{"formula": "1L-GaTe/1L-MoxW1−xTe2 (x = 0.75)", "xc": "HSE06 with r2SCAN's spin-orbit shift", "computed energy gap of Mo0.75W0.25Te2 [eV]": 1.33, "computed energy gap of GaTe [eV]": 2.11}
{"formula": "1L-MoxW1−xSe2 (x = 0.75)/1L-GaS", "xc": "HSE06 with r2SCAN's spin-orbit shift", "computed energy gap of GaS [eV]": 3.30, "computed energy gap of Mo0.75W0.25Se2 [eV]": 1.78}
{"formula": "1L-LaOCl/1L-WSe2", "xc": "HSE06 with r2SCAN's spin-orbit shift", "computed energy gap of WSe2 [eV]": 1.72, "computed energy gap of LaOCl [eV]": 5.90}
{"formula": "LaOBr on HfS2", "xc": "HSE06 with r2SCAN's spin-orbit shift", "computed energy gap of HfS2 [eV]": 2.01, "computed energy gap of LaOBr [eV]": 5.54}
{"formula": "PbI2 on MoSe2", "xc": "HSE06 with r2SCAN's spin-orbit shift", "computed energy gap of MoSe2 [eV]": 1.79, "computed energy gap of PbI2 [eV]": 2.54}
{"formula": "1L-WSTe/1L-ZrSSe", "xc": "HSE06 with r2SCAN's spin-orbit shift", "remark": "unreliable, as it has next to no gap", "computed energy gap of ZrSSe [eV]": 1.38, "computed energy gap of WSTe [eV]": 1.65}
{"formula": "CF on SiH", "xc": "HSE06 with r2SCAN's spin-orbit shift", "computed energy gap of SiH [eV]": 2.91, "computed energy gap of CF [eV]": 4.91}
{"formula": "1L-WSeS/1L-MoSeS", "xc": "HSE06 with r2SCAN's spin-orbit shift", "computed energy gap of MoSeS [eV]": 1.94, "computed energy gap of WSeS [eV]": 1.90}